Relaxed structures from a DFT study of gaseous Se(NHMe)(NEtMe); name: (ethylmethylamido)(methylamido)selenium

They can include metastable forms and fragments. An ion may have rearranged or come apart. Learned potentials proposed many of the starting structures.

The neutral form of Se(NHMe)(NEtMe) (4 C, 12 H, 2 N and 1 Se atoms, singlet), relaxed in ωB97X-D3(BJ):
19
pbc="F F F"
Se 0.762 -0.204 -1.542
C -1.847 0.919 -1.729
N -0.415 1.175 -1.698
H -2.372 1.781 -2.175
H -2.036 0.04 -2.363
H -2.289 0.724 -0.734
H -0.157 1.978 -1.142
C 2.213 0.473 1.293
C 0.8 -0.092 1.269
N 0.528 -0.945 0.113
C -0.669 -1.757 0.287
H 2.381 1.03 2.228
H 2.953 -0.339 1.229
H 2.391 1.157 0.449
H 0.056 0.731 1.338
H 0.645 -0.716 2.166
H -0.852 -2.344 -0.623
H -0.52 -2.456 1.129
H -1.573 -1.156 0.504

The cation of Se(NHMe)(NEtMe) (4 C, 12 H, 2 N and 1 Se atoms, charge +1, doublet), relaxed in ωB97X-D3(BJ):
19
pbc="F F F"
Se 1.029 0.609 -1.206
C 1.01 2.809 0.542
N 0.443 2.193 -0.669
H 0.396 3.684 0.796
H 0.949 2.095 1.374
H 2.056 3.129 0.413
H 0.268 2.822 -1.443
C 0.194 -2.619 0.537
C -0.062 -1.891 -0.779
N -0.283 -0.452 -0.59
C -1.437 0.011 0.156
H 0.402 -3.678 0.325
H 1.064 -2.196 1.061
H -0.68 -2.579 1.203
H -0.953 -2.287 -1.292
H 0.792 -2.012 -1.466
H -1.292 -0.181 1.232
H -1.574 1.087 -0.004
H -2.322 -0.543 -0.191

The anion of Se(NHMe)(NEtMe) (4 C, 12 H, 2 N and 1 Se atoms, charge -1, doublet), relaxed in ωB97X-D3(BJ):
19
pbc="F F F"
Se 1.146 -1.104 -1.337
C -1.674 1.487 -1.968
N -0.389 2.113 -2.098
H -1.853 1.193 -0.913
H -2.49 2.154 -2.296
H -1.711 0.532 -2.529
H 0.287 1.368 -1.847
C 2.039 0.379 1.48
C 0.629 -0.152 1.261
N 0.603 -1.379 0.483
C -0.718 -1.969 0.523
H 2.021 1.301 2.087
H 2.656 -0.376 1.996
H 2.509 0.594 0.509
H 0.004 0.644 0.791
H 0.169 -0.369 2.248
H -0.72 -2.909 -0.049
H -1.003 -2.193 1.573
H -1.506 -1.313 0.085
